Computed values

Crystal; Space group; Case; Theory; Remark; Result
MoSi2; I4/mmm; substitutional titanium impurity at the molybdenum site (Ti_Mo); r2SCAN; "not checked against measurements; may not be converged with the cell's size"; heat of solution of titanium (references: bulk Ti and bulk Mo) 0.43 eV
single interstitial Cu atom in a-TiSi2O6; -; q = +1, midgap Fermi level, mean over the most stable site in each supercell; r²SCAN+rVV10 on r²SCAN geometries; "not checked against measurements; a learned potential made the glass"; "heat of solution relative to bulk Cu 0.21 eV; E_sol vs. isolated Cu atom -3.93 eV"